Computed values

the gas-phase protolysis Nb(CH3)3Cl2 + CH3OH → Nb(CH3O)(CH3)2Cl2 + CH4 by ωB97X-D3(BJ) → r(Nb–C) of the reacting bond in the first reactant 2.13 Å, MBO(Nb–C) for the reacting bond in the first reactant 1.13, Nb Hirshfeld charge (first reactant) 0.79 e, internuclear distance of the reacting H–O bond in the second reactant 0.96 Å, Mayer's bond order for the reacting hydrogen-oxygen bond in the second-listed reactant 0.98